Simulation summary

* bare (010) β-Ga₂O₃, N atom (bonded to 2 C and Hf, and to Ga of the surface; N-C 1.49 to 1.50 Å, N-Hf 2.22 Å, N-surface Ga 2.02 Å) of intact adsorbed Hf(NMe2)4, coverage 0.73 × 10¹⁴ cm⁻²: PBEsol ΔSCF on r2SCAN+rVV10 geometries (remark: not checked against measurements; the surface is metastable, as it has a lower form; partly dissociated, with a bond stretched by over 18%; a bond of the surface opens) N 1s binding energy shift relative to N bonded to 2 C and one Hf in gas-phase TDMAH 1.85 eV
* amorphous Al2O3 with 7.2 OH per nm², N atom (bonded to 2 C and Si, and to Al of the surface) of intact adsorbed SiH2(NEt2)2, coverage 0.45 per nm²: HSE06 ΔSCF on r2SCAN+rVV10 geometries (remark: not checked against measurements; one small patch, and a learned potential made the glass; the surface is metastable, as it has a lower form) N 1s binding energy shift with respect to N bonded to 2 C and Si in vapour-phase SiH2(NEt2)2 0.95 eV
* β-Si₃N₄(0001) slab terminated by 6.0 NH₂ and 6.0 NH per square nanometer of surface, N atom (in C2H10N3Si; bonded to 2 H and N) of the adsorbed product of the step N-SiH(NMe2)2* + N2H4 → N-SiH(NMe2)(NHNH2)* + HNMe2 (earlier: SiH(NMe2)3 binds at N-H and loses NMe2 as HNMe2), coverage 0.67 × 10¹⁴ cm⁻²: r2SCAN ΔSCF on r2SCAN+rVV10 geometries (remark: not checked against measurements; the product may have lower forms) N 1s binding energy shift relative to N bonded to 2 H and N in gas-phase N₂H₄ -2.17 eV, initial-state N 1s binding energy shift with respect to N bound to 2 H and another N in gaseous N₂H₄ -0.45 eV, relaxation contribution to the N 1s chemical shift, referenced to nitrogen bonded to 2 H and one N in the free N₂H₄ molecule -1.72 eV
* monoclinic HfO2 (P21/c), N on O's site next to Nb on Hf's site, charge 0, on the O site with 4 Hf at 2.14 to 2.25 Å, atom: N with 1 Nb at 1.94 Å and 3 Hf at 2.19 to 2.27 Å, part of the defect: r2SCAN ΔSCF (remark: such values missed their lab check) N 1s core-level shift with respect to N_O in the -1 charge state 0.76 eV, initial-state contribution to the N 1s core-level shift relative to substitutional N on the O site in charge state -1 0.93 eV, final-state relaxation contribution to the N 1s BE shift (reference: N on the O sublattice at charge -1) -0.17 eV
* hydroxylated α-cristobalite SiO₂(101) (single silanols, 4.9 OH/nm²), N atom (in C12H33N4Ti; bonded to 2 C and Ti; N-C 1.45 to 1.46 Å, N-Ti 1.90 Å; one of 2 alike) of reacted Ti(NEtMe)4 (turned into C12H33N4Ti (with H from the slab, on O)), coverage 0.61 × 10¹⁴ cm⁻²: PBEsol ΔSCF on r2SCAN+rVV10 geometries (remark: not checked against measurements; other products may be lower) core-level N 1s binding-energy shift (relative to N bonded to 2 C and Ti in gaseous Ti(NEtMe)4) 0.26 eV
* clean (001) face of TiSi₂ in the C54 structure, N atom (bonded to 2 C and Ti; one of 2 alike) of intact adsorbed Ti(NMe2)4, coverage 0.64 × 10¹⁴ cm⁻²: r2SCAN ΔSCF on r2SCAN+rVV10 geometries (remark: not checked against measurements; the thin slab distorts; the surface is metastable, as it has a lower form; partly dissociated, with a bond stretched by over 18%) N 1s BE shift vs. N bonded to 2 C and Ti in Ti(NMe2)4(g) (adsorbate-free surface WF added) -1.20 eV, initial-state part of the N 1s shift (relative to N bonded to 2 C and Ti in gaseous Ti(NMe2)4, after adding the adsorbate-free surface's work function) 0.77 eV, final-state (screening) part of the N 1s shift (relative to N bonded to 2 C and Ti in gaseous Ti(NMe2)4, after adding the adsorbate-free surface's work function) -1.97 eV
* GaN(0001), with OH on three in four of the top Ga atoms and H2O on the rest, N atom (in C5H16NSi, which has no bond to the surface; bonded to H, 2 C and Si; donating an H bond to O) of reacted SiMe3(NMe2) (turned into C5H16NSi (with H from the slab, with no bond to the surface)), coverage 0.95 per nm²: PBEsol ΔSCF on r2SCAN+rVV10 geometries (remark: not checked against measurements; the slab has an unscreened polarization field; the surface is metastable, as it has a lower form; other products may be lower) ΔBE(N 1s) vs. N bonded to 2 C and 1 Si in Me3SiNMe2(g) 2.33 eV
* bare (110)-oriented molybdenum surface, N atom (bonded to C and W, and to Mo of the surface; one of 2 alike) of intact adsorbed W(NtBu)2(NMe2)2, coverage 0.65 × 10¹⁴ cm⁻²: RPBE ΔSCF on r2SCAN+rVV10 geometries (remark: not checked against measurements; partly dissociated, with a bond stretched by over 18%; at best metastable, as a reacted form is lower) core-level N 1s binding-energy shift (relative to N bonded to C and W in gaseous W(NtBu)2(NMe2)2, after adding the adsorbate-free surface's work function) -0.55 eV
* clean NiSi(010) surface (indexed in Pnma with b as the shortest axis), N atom (bonded to H and 2 C, and to Si of the surface) of intact adsorbed pyrrole, coverage 0.89 × 10¹⁴ cm⁻²: RPBE ΔSCF on r2SCAN+rVV10 geometries (remark: not checked against measurements; the thin slab distorts; the surface is metastable, as it has a lower form) core-level N 1s binding-energy shift (relative to N bonded to H and 2 C in gaseous pyrrole, after adding the adsorbate-free surface's work function) -1.00 eV
* SiO2 on Si3N4, N atom (bonded to 3 Si at 1.68 to 1.75 Å; 2.7 Å from the defect's centre; 1.4 Å into the amorphous Si3N4 from the interface) at an N dangling bond (backed by two Si) with Se in place of the N (charge -2; 3.7 Å into the amorphous Si3N4 from the interface) in a stack: HSE06 ΔSCF (remark: atoms' shifts narrowly missed their lab check; one small model of the interface; atoms move off their sites) XPS binding-energy shift of N 1s from the same atom's defect-free value -2.84 eV
* Al₀.₂₅Ga₀.₇₅N grown pseudomorphically on GaN(0001), N atom (bonded to 4 Ga at 1.98 to 2.15 Å and 1 Al at 2.21 Å; 4.9 Å from the defect's centre; 1.4 Å into the GaN from the interface at the Ga face (0001) of GaN) at an N vacancy (charge +3; 3.5 Å into the Al0.25Ga0.75N from the interface at the Ga face (0001) of GaN) in a stack: PBEsol ΔSCF on HSE06 geometries (remark: atoms' shifts narrowly missed their lab check; one small model of the interface; the alloy is an ordered stand-in) XPS binding-energy shift of N 1s from the same atom's defect-free value 1.11 eV, initial-state term of ΔE_B(N 1s) relative to the same atom in the defect-free model 1.24 eV, N 1s ΔBE, final-state part (with defect minus without, same atom) -0.13 eV
* Si₃N₄/Al₀.₂₅Ga₀.₇₅N (polar faces), N atom (bonded to 3 Si at 1.74 to 1.79 Å; 3.6 Å from the defect's centre; 3.6 Å into the amorphous Si3N4 from the interface at the metal face (0001) of Al0.25Ga0.75N) at an N vacancy (charge +1; 5.3 Å into the amorphous Si3N4 from the interface at the N face (000-1) of Al0.25Ga0.75N) in a stack: PBEsol ΔSCF on HSE06 geometries (remark: atoms' shifts narrowly missed their lab check; one small model of the interface; includes a wider rearrangement of the stack; includes this model's interface dipole) N 1s XPS chemical shift relative to the average binding energy inside defect-free Al₀.₂₅Ga₀.₇₅N 0.01 eV, nitrogen 1s chemical shift excluding final-state screening, referred to the average photoemission line inside the Al₀.₂₅Ga₀.₇₅N without the defect -0.52 eV, final-state shift ΔE_fin(N 1s) relative to the defect-free Al₀.₂₅Ga₀.₇₅N interior mean 0.53 eV
* bare wurtzite ZnO(10-10), N atom (in C2H6N; bonded to 2 C, and to 2 Zn of the surface) of the adsorbed product of the step SiH(NMe2)3 → SiH(NMe2)2* + NMe2*, coverage 0.75 per nm²: r2SCAN ΔSCF on r2SCAN+rVV10 geometries (remark: not checked against measurements; the product may have lower forms) N 1s XPS chemical shift vs. gas-phase SiH[N(CH3)2]3 (N bonded to 2 C and Si) -0.86 eV, initial-state contribution to the N 1s core-level shift relative to N bonded to 2 C and Si in gas-phase SiH(NMe2)3 0.92 eV, ΔE_FS, final-state part of the N 1s CLS referenced to N bound to 2 C and Si in gaseous HSi(NMe2)3 -1.78 eV
* unpassivated diamond (100) 2×1 with symmetric dimers, N atom (in C8H23HfN4; bonded to 2 C and Hf; N-C 1.45 to 1.46 Å, N-Hf 2.07 Å; one of 2 alike) of reacted Hf(NMe2)4 (split into C8H23HfN4 (on C) and H (on C)), coverage 0.99 × 10¹⁴ cm⁻²: HSE06 ΔSCF on r2SCAN+rVV10 geometries (remark: not checked against measurements; other products may be lower) N 1s binding energy shift relative to N bonded to 2 C and one Hf in gas-phase TDMAH -0.31 eV
* bare Ge(100), with buckled dimers (p(2×2)), N atom (in C2H6N; bonded to 2 C, and to Ge of the surface) of the adsorbed product of the step Ti(NMe2)4 → Ti(NMe2)3* + NMe2*, coverage 0.78 per nm²: r2SCAN ΔSCF on r2SCAN+rVV10 geometries (remark: not checked against measurements; the product may have lower forms) shift in nitrogen 1s binding energy from that of nitrogen bonded to 2 C and Ti in gaseous tetrakis(dimethylamino)titanium -0.26 eV, initial-state part of the N 1s shift (relative to N bonded to 2 C and Ti in gaseous Ti(NMe2)4) 1.31 eV, final-state (screening) part of the N 1s shift (relative to N bonded to 2 C and Ti in gaseous Ti(NMe2)4) -1.57 eV
* bare TiN(100), N atom (in C4H12NSi; bonded to H, C and Si, and to Ti of the surface) of the adsorbed product of the step SiH2(NHtBu)2 → SiH2(NHtBu)* + NHtBu*, coverage 0.86 per nm²: PBEsol ΔSCF on r2SCAN+rVV10 geometries (remark: not checked against measurements; the program warned about the relaxation's electronic state; the product may have lower forms; the hole is probably overscreened in this small cell) core-level N 1s binding-energy shift (relative to N bonded to H, C and Si in gaseous SiH2(NHtBu)2, after adding the adsorbate-free surface's work function) -1.02 eV
* wurtzite AlN (P63mc), Ge on Al's site next to Sc on Al's site, charge -1, atom: N with 3 Al at 1.89 to 1.90 Å and 1 Ge at 1.99 Å, 2.0 Å from the defect: HSE06 ΔSCF on r2SCAN geometries (remark: such values missed their lab check) binding-energy shift of the N 1s photoemission peak from its position in the defect-free material -0.27 eV
* bare (0001)-oriented ruthenium surface, N atom (bonded to C and Ta, and to Ru of the surface) of intact adsorbed Ta(NtBu)(NEt2)3, coverage 0.63 × 10¹⁴ cm⁻²: r2SCAN ΔSCF on r2SCAN+rVV10 geometries (remark: not checked against measurements) core-level N 1s binding-energy shift (relative to N bonded to C and Ta in gaseous Ta(NtBu)(NEt2)3, after adding the adsorbate-free surface's work function) 0.17 eV, initial-state part of the N 1s shift (relative to N bonded to C and Ta in gaseous Ta(NtBu)(NEt2)3, after adding the adsorbate-free surface's work function) 2.47 eV, final-state (screening) part of the N 1s shift (relative to N bonded to C and Ta in gaseous Ta(NtBu)(NEt2)3, after adding the adsorbate-free surface's work function) -2.30 eV